Simulation summary

[r2SCAN+D4] MgCd2ZnS4 (R3m): harmonic average of the effective mass of holes over crystal directions = 0.526 m_0
[LDA] K2BeGeTe4 (I-4, no. 82): harmonic average of the effective mass of holes over crystal directions = 0.396 m_0
[optPBE-vdW] Be2Si2N3Sb (C2, no. 5): harmonic average of the effective mass of holes over crystal directions = 0.697 m_0
[GGA-PBEsol] GaSc4InN6 (P3m1): harmonic average of the effective mass of holes over crystal directions = 0.487 m_0, Voigt–Reuss–Hill shear modulus = 133.0 GPa, polycrystalline Young's modulus (Hill) = 329.0 GPa, single-crystal elastic constant C11 = 404.9 GPa, single-crystal elastic constant C12 = 123.8 GPa
[GGA-PBEsol] RbScTe2 (R-3m): harmonic average of the effective mass of holes over crystal directions = 0.267 m_0, Voigt–Reuss–Hill shear modulus = 19.33 GPa, polycrystalline Young's modulus (Hill) = 48.47 GPa, single-crystal elastic constant C11 = 59.28 GPa, single-crystal elastic constant C12 = 17.18 GPa
[r2SCAN+D3(BJ)] MgAl2Se4 (P-42m) (remark: doubtful): harmonic average of the effective mass of holes over crystal directions = 0.859 m_0
[LDA (VWN)] Ba2CdTeO6 (R-3, no. 148) (remark: doubtful): harmonic average of the effective mass of holes over crystal directions = 1.480 m_0
[rMS-RPBEl] ordered AlP0.875As0.125 (P3m1, no. 156): harmonic average of the effective mass of holes over crystal directions = 0.436 m_0